Calculated properties

Crystal	Case	Functional	Remark	Fragmentation energy into adsorbed clusters of 3 and 3 atoms [eV]
Ir_6/α-MoO₃(010) (clean surface)	lowest form found, unreacted with the surface	rev-vdW-DF2	the same calculation in r2SCAN+rVV10 missed its lab check; includes a change of depth between the clusters	1.98